compound; space group; functional; remark; result
ferroelectric LiNbO3; R3c; HSEsol; doubtful: it includes the strain energy of another functional's geometry; ΔE (vs. R-3c phase) -31.04 meV/atom
hexagonal Ge2SiTi3W3; P-62m; PET-OMat-S (machine-learned potential); -; formation energy per atom -0.42 eV/atom